Calculated properties

r²SCAN+rVV10 predicts that the reaction P-O + H2S → P-SH + H-O of one molecule with one P-O bond in glassy phosphosilicate network of composition Si32P4O74 with 0.125 P atoms per Si (single P–O bond (1.58 Å) selected for a low-lying transition state, with the P under attack coordinated by 4 O and the leaving O coordinated by 1 P + 1 Si, angle to the bond 143°, product state) (remark: the glass is a bond-switching model) has a P···O separation of the attacked centre and the leaving atom of 3.44 Å, a d(P–S) between the attacked atom and the S from the molecule of 2.07 Å, a S(molecule)–H(transferred) distance of 5.43 Å and a separation between the departing oxygen and the hydrogen being transferred of 0.97 Å. r²SCAN+rVV10 predicts that the reaction P-O + HBr → P-Br + H-O of one molecule with one P-O bond in Si28B6P4O75 glass (a borophosphosilicate with Si, B and P in the atomic proportions 14:3:2) (at one 1.56 Å bond picked for a low transition state, with the attacked P bonded to 4 O, and the leaving O to 1 B and 1 P at an angle of 110° to the bond, with the molecule beside it, before it reacts) (remark: the glass is a bond-switching model; other bonds change too; the molecule is no longer intact at the start) has a P···O separation of the attacked centre and the leaving atom of 1.50 Å, a d(P–Br) between the attacked atom and the Br from the molecule of 3.84 Å, a Br(molecule)–H(transferred) distance of 1.72 Å and a separation between the departing oxygen and the hydrogen being transferred of 1.11 Å.